First-principles data

- hafnon (HfSiO₄), silicon-site phosphorus, total magnetization (μB): 1 for q = -2, 0 for q = -3: HSE06 (remark: one charge is never the lowest (negative U); it has rearranged away from the named sites; one vibration describes it poorly; such values missed their lab check) Huang–Rhys factor S for relaxation in charge state -2 from the geometry of charge state -3 45, energy of the effective phonon mode at charge -2, 1D configuration coordinate for the -2/-3 transition 44 meV, Huang–Rhys factor S for relaxation in charge state -3 from the geometry of charge state -2 54, energy of the effective phonon mode at charge -3, 1D configuration coordinate for the -2/-3 transition 34 meV, emission linewidth at 0 K for hole capture by the -3 charge state 0.46 eV
- alpha-quartz SiO₂ (P3₂21), nitrogen at an interstitial site, M_tot = 1 μ_B at q = -2, M_tot = 0 μ_B at q = -3, metastable state at q = -2: HISS (remark: one charge is never the lowest (negative U); an unsure charge correction; one vibration describes it poorly; such values missed their lab check) Huang–Rhys factor S for relaxation in charge state -2 from the geometry of charge state -3 56, energy of the effective phonon mode at charge -2, 1D configuration coordinate for the -2/-3 transition 32 meV, Huang–Rhys factor S for relaxation in charge state -3 from the geometry of charge state -2 100, energy of the effective phonon mode at charge -3, 1D configuration coordinate for the -2/-3 transition 23 meV, emission linewidth at 0 K for hole capture by the -3 charge state 0.56 eV